Computed values

| formula | space group | case | functional | remark | result |
|---|---|---|---|---|---|
| the gas-phase dissociation MoCl5(OSiMe3)⁺ → MoCl4(OSiMe3)⁺ + Cl | - | - | ωB97M-V//ωB97X-D3(BJ) | not checked against measurements; the ion is at best metastable | ΔE of dissociation at 0 K 0.49 eV |
| cobalt monosilicide | P2$_1$3 | B20 structure, loaded in tension along [110] under uniaxial stress | DFT (PBEsol) | not checked against measurements | ε$_{eng}$ at peak tensile stress 14.1 % |
| the gas-phase dissociative ionization e⁻ + PMe2(SiMe3) → PMe(SiMe3)⁺ (rearranged) + CH3 + 2 e⁻ | - | - | ωB97M-V//ωB97X-D3(BJ) | not checked against measurements | 0 K thermochemical limit for the reaction 9.96 eV |
| bare (0001) surface of α-Al$_2$O$_3$ | - | Cl atom (in Cl2Si; bonded to Si, and to Al of the surface; Cl-Si 2.17 Å, Cl-surface Al 2.39 Å) of the adsorbed product of the step SiCl3* → SiCl2* + Cl* (earlier: Si2Cl6 dissociates at its bond to SiCl3; SiCl3 = trichlorosilyl), surface coverage 0.73 nm⁻² | PBEsol ΔSCF on r²SCAN+rVV10 geometries | its lab check passed, but had no case like this; the product may have lower forms | BE(Cl 2p3/2) relative to E$_{vac}$ of the surface prior to adsorption (single-line experimental calibration) 205.88 eV |
| 4H-carborundum | P6$_3$mc | H$_{i}$–O$_{i}$ center, total magnetic moment 1 μB for q = 0 and 0 μB for q = -1, metastable configuration at q = -1 | hybrid DFT (HSE06) | one charge is never the lowest (negative U); one charge would lose its carrier to a band | configuration coordinate displacement ΔQ for the 0/-1 transition 2.23 amu^½ Å; largest atom displacement on changing charge state, 0/-1 0.33 Å |
| OH-terminated amorphous InGaZnO$_4$ (6.9 OH nm⁻²) | - | gain peak (mostly the antisymmetric C-H stretch of CH3 bonded to Al) in the infrared difference spectrum (after less before, reacting groups only, field normal to the surface, 20 cm-1 line width) of the step O-H* + AlMe3 → O-AlMe2* + CH4, computational cell 1.2 nm² in area | r²SCAN+rVV10 | not checked against measurements; one small patch, and a learned potential made the glass; the product may have lower forms | IR intensity gained per cell (single-line equivalent at equal height) 21 km/mol |
| isolated THF adduct MoO$_2$Cl$_2$(thf) with one Cl atom split off to give MoO$_2$Cl(thf) | - | thf: tetrahydrofuran | ωB97M-V//ωB97X-D3(BJ) | not checked against measurements | ΔE$_{diss}$(0 K) 3.26 eV |
| clean β-Ga$_2$O$_3$(010) surface | - | surface Ga atom (bonded to 5 O; 1.7 Å below the adsorbate-free surface's top heavy atom) beside reacted B2H6 (split into B2H5 (on O) and H (on Ga)), surface coverage 0.73 nm⁻² | r²SCAN on r²SCAN+rVV10 geometries | the surface is metastable, as it has a lower form; other products may be lower | net Bader charge of the gallium atom in the ground state 1.93 e; Bader charge on Ga in the core-hole state, including the charge of the hole 2.31 e |
| argutite (germanium(IV) oxide) | - | W$_{Ge}$–V$_{Ge}$ center, in the energetically most favorable arrangement on its migration route | DFT (PBEsol) | not checked against measurements | V$_{rel}$ (q = -2, E$_F$ = VBM) 11.0 Å3; relaxation volume at charge -2, Fermi level at the bottom of the conduction band -5.5 Å3 |
| unsupported (010) thin film of polar orthorhombic HfO$_2$ (space group Pmn21) with a thickness of 6 metal-atom layers | - | Miller indices referred to a 3.4 × 5.1 × 3.8 Å cell, 1 H$_2$O adsorbed per 26 Å² surface cell on each side | r²SCAN on r²SCAN+rVV10 geometries | the same calculation in r2SCAN+rVV10 missed its lab check | E$_{surf}$ (mean of both faces, relative to the crystal and free H2O at 0 K) 0.4 J m-2; integral adsorption energy per H$_2$O, starting from the uncovered film (negative for exothermic uptake) -1.022 eV |
| diffusion of the interstitial H along the Σ5 (210)[001] symmetric tilt grain boundary in fluorite NiSi2 | - | - | RPBE | not checked against measurements | migration energy barrier in the [001] direction 0.96 eV; migration energy barrier in the [1$\bar{2}$0] direction 1.05 eV; lowest activation energy for migration along the boundary minus that in the bulk 0.78 eV; migration barrier in the easiest direction minus the bulk's, plus the segregation energy -0.44 eV |
| hydroxylated monoclinic ZrO$_2$(001) surface (7.5 bridging OH/nm²) | - | Al atom (in C4H10Al; bonded to 2 C, and to 2 O of the surface) of the adsorbed product of the step O-H* + AlEt3 → O-AlEt2* + C2H6, surface coverage 0.93 nm⁻² | PBEsol ΔSCF on r²SCAN+rVV10 geometries | its lab check passed, but had no case like this; its calibration, in a metal, may not carry over; the product may have lower forms | BE(Al 2p3/2) relative to E$_{vac}$ of the surface prior to adsorption (single-line experimental calibration) 77.24 eV |
| Ru(0001) slab with an ordered (2×2) overlayer of O adatoms in threefold hcp positions (¼ monolayer) | - | surface O atom (bonded to Ru, and to W of the adsorbate; 1.0 Å above the adsorbate-free surface's top heavy atom) beside reacted WCl6 (split into Cl4W (on O and Ru) and 2 × Cl (on Ru)), surface coverage 0.99 nm⁻² | r²SCAN ΔSCF on r²SCAN+rVV10 geometries | its lab check passed, but had no case like this; other products may be lower | O 1s core-level binding energy relative to E$_F$ (calibrated against one experimental peak) 530.48 eV |
| 2H-tungsten(IV) selenide | - | Cl$_{Se}$, spin magnetic moments of 0 and 1 μB in charge states +1 and 0, respectively | HSE06 + one-dimensional multiphonon theory | from an extrapolated curve; near or past the s-wave limit, so it only shows fast capture; such values missed their lab check badly, and real capture can be far faster | direct nonradiative multiphonon electron capture cross section at room temperature, initial charge state +1 5.3e-13 cm²; direct nonradiative multiphonon electron capture cross section at T = 150 K, initial charge state +1 1.3e-12 cm²; direct nonradiative multiphonon electron capture cross section at T = 450 K, initial charge state +1 2.9e-13 cm²; electron trapping coefficient at room temperature via direct multiphonon emission, trap charge state +1 prior to capture 9.3e-06 cm³/s; E$_a$ of the electron capture cross section around 300 K, defect initially in charge state +1 -0.04 eV |
| H-covered AlN(0001)-2×2 with N adatoms | - | reaction B(C2H5)3(g) + H* → B(C2H5)2* + C2H6(g) (exchange with a surface group; the molecule's C atom bonds to the surface group's H atom, and the rest of the molecule stays on the surface) at a surface N adatom, 1.00 nm² cell | RPBE//r²SCAN+rVV10 | not checked against measurements | reaction energy from separated reactants to separated products -0.69 eV; reaction energy ΔE from non-interacting reactants to adsorbed products, desorption not included -0.39 eV; E$_{des}$ of the gas-phase product -0.30 eV |
| amorphous indium-zinc oxide (2:1 In:Zn) | - | O atom (bonded to 2 In and 2 Zn; 3.62 Å from the defect) at interstitial H (charge +1; as a hydroxyl; nearest metals In at 2.6 Å, Zn at 2.6 Å, In at 2.7 Å, In at 2.7 Å and In at 3.0 Å) | HSE06 on r²SCAN geometries | such values missed their lab check; a learned potential made the glass; includes a lasting rearrangement of the glass | oxygen-17 quadrupolar coupling C_Q -3.50 MHz |
| zinc-blende boron nitride | - | Ni$_{B}$, charge -1, spin 1, about Cs symmetry, nucleus: Ni with 4 N at 1.81 to 1.82 Å, part of the defect and with the most spin | r²SCAN on HSE06 geometries | transition-metal guests' couplings missed their lab check; much of the isotropic part may be the PAW potential's error; the orbital term is left out, and may be large | isotropic component of the nickel-61 hyperfine tensor 33.7 MHz |
| bulk solid MgCl$_2$ | R-3m | etch reaction MgCl2(s) + 2 Htfac(g) → Mg(tfac)2(g) + 2 HCl(g) (tfac = trifluoroacetylacetonate) | RPBE//r²SCAN+rVV10 | only r2SCAN+rVV10 has a lab check's verdict | net reaction energy per atom removed 0.58 eV |
| [Sc(C$_2$O$_4$)$_2$(H$_2$O)$_3$]⁻(aq) | - | pentagonal bipyramidal, singlet, ligand bound by 4 carboxyl O; ligand, in any protonation state: oxalate | B3LYP-D4/C-PCM with no outer waters | - | length of the O–H bond to the most positive H atom 0.971 Å; vibrational ZPE 328.9 kJ mol⁻¹; Sc coordination number 7 |
| (101)-oriented alpha-cristobalite SiO$_2$ with 4.9 Q3 Si-OH surface sites per nm² | - | band of the Si-O stretch of OH bonded to Si and Sn (one mode per cell) at the reacting site before the step Sn-O-H* + HfCl4 → Sn-O-HfCl3* + HCl (earlier: SnCl4 binds at O-H and loses Cl as HCl, then H2O replaces the grafted group's Cl with OH, releasing HCl (three times)), computational cell 1.6 nm² in area | DFT (PBEsol) | not checked against measurements | infrared band strength per cell for out-of-plane polarisation 38 km/mol |
| amorphous phase of CaMgSi$_2$O$_6$ | - | one Ar atom, most stable site in a single supercell, center 1.71 Å from the nearest unperturbed host atom, shortest guest–host distance d(Ar–O) = 2.68 Å | r²SCAN+rVV10 | not checked against measurements; a learned potential made the glass; bonds of the glass change | solution energy (relative to the free gas, negative if bound) 0.73 eV; E$_{sol}$(with ZPE) − E$_{sol}$(without ZPE) 0.03 eV |
| reaction HCl* → Cl* + H* on Si-terminated CoSi$_2$(111) precovered with 5.4 N per nm² | - | slab area 1.12 × 10⁻¹⁴ cm² per cell | optB88-vdW//rev-vdW-DF2 | not checked against measurements; the surface itself rearranges; the layer rearranges into a lower form than its reference; an adsorbed state may be short-lived; only a state on top of the layer, and a chemisorbed one may have been missed; may include a further rebuilding of the surface; the layer is metastable | energy of reaction with all species adsorbed separately -1.02 eV |
| hexagonal gallium mononitride | - | Au$_{Ga}$, charge state 0, S = 1, approximately Cs symmetry | DD-PBE0 on HSE06 geometries | the ground state is unsure | N↑ − N↓ summed over all Au atoms 0.62 electrons; N↑ − N↓ summed over all Ga atoms 0.04 electrons; N↑ − N↓ summed over all N atoms 1.34 electrons |
| clean Pd(111) | - | surface Pd atom (bonded to 9 Pd, and to Mg of the adsorbate; level with the adsorbate-free surface's top heavy atom; one of 3 alike) beside reacted MgCp2 (split into C5H5Mg (on Pd) and C5H5 (on Pd)), surface coverage 0.95 nm⁻² | r²SCAN ΔSCF on r²SCAN+rVV10 geometries | its lab check passed, but had no case like this; other products may be lower | Pd 3d5/2 core-level binding energy relative to E$_F$ (calibrated against one experimental peak) 335.14 eV; Pd 3d5/2 binding energy shift relative to the substrate peak 0.06 eV; ΔBE_initial(Pd 3d5/2) vs. substrate peak -0.27 eV; Pd 3d5/2 core-level shift from the substrate line (final-state part only) 0.33 eV |